{"formula": "gas-phase fragmentation reaction [WF₅(OH)]⁺ → [OH]⁺ + WF₅", "xc": "ωB97M-V//ωB97X-D3(BJ)", "remark": "not checked against measurements", "0 K dissociation energy [eV]": 5.05}
{"formula": "unimolecular dissociation pathway Si₂H₅⁻ → SiH₃⁻ + SiH₂ in vacuum", "xc": "ωB97M-V//ωB97X-D3(BJ)", "remark": "not checked against measurements", "0 K dissociation energy [eV]": 2.74}
{"formula": "gas-phase dissociation GaMe3(OMe2)⁺ → GaMe3 + Me2O⁺", "xc": "ωB97M-V//ωB97X-D3(BJ)", "remark": "not checked against measurements", "0 K dissociation energy [eV]": 2.48}
{"formula": "the gas-phase dissociation PtS2⁺ (rearranged) → PtS⁺ + S", "xc": "ωB97M-V//ωB97X-D3(BJ)", "remark": "not checked against measurements; unsure, as CCSD(T) disagrees; a ground state's spin is unsure", "0 K dissociation energy [eV]": 3.23}
{"formula": "gas-phase dissociation AlCpCl2⁻ (rearranged) → AlCpCl + Cl⁻", "xc": "ωB97M-V//ωB97X-D3(BJ)", "remark": "not checked against measurements", "0 K dissociation energy [eV]": 1.91}
{"formula": "unimolecular decomposition of isolated Ir(PF₃)⁺ to PF₃ and Ir⁺", "xc": "ωB97M-V//ωB97X-D3(BJ)", "remark": "not checked against measurements; a ground state's spin is unsure", "0 K dissociation energy [eV]": 3.08}
{"formula": "the gas-phase dissociation SiH2(NSi2H6)⁻ → SiH(NSi2H6) + H⁻", "xc": "ωB97M-V//ωB97X-D3(BJ)", "remark": "not checked against measurements", "0 K dissociation energy [eV]": 3.24}
{"formula": "the gas-phase dissociation MoOF2⁻ → MoOF⁻ + F", "xc": "ωB97M-V//ωB97X-D3(BJ)", "remark": "not checked against measurements", "0 K dissociation energy [eV]": 5.93}
{"formula": "the gas-phase dissociation TaF3⁺ → TaF2⁺ + F", "xc": "ωB97M-V//ωB97X-D3(BJ)", "remark": "not checked against measurements", "0 K dissociation energy [eV]": 6.41}
{"formula": "gas-phase dissociation SeH(tBu)⁻ (in loosely held pieces) → SeH⁻ + tBu", "xc": "ωB97M-V//ωB97X-D3(BJ)", "remark": "not checked against measurements; the ion is at best metastable", "0 K dissociation energy [eV]": 0.25}
{"formula": "cleavage of free C₂HCl₃⁺ into CCl₂ and CHCl with the charge remaining on CCl₂", "case": "parent molecule: trichloroethylene", "xc": "ωB97M-V//ωB97X-D3(BJ)", "remark": "not checked against measurements; a ground state's spin is unsure", "0 K dissociation energy [eV]": 5.65}
{"formula": "gas-phase dissociation Zr(MeCp)2Me(OMe)⁻ → Zr(MeCp)2(OMe) + CH3⁻", "xc": "ωB97M-V//ωB97X-D3(BJ)", "remark": "not checked against measurements; the ion is at best metastable", "0 K dissociation energy [eV]": 2.46}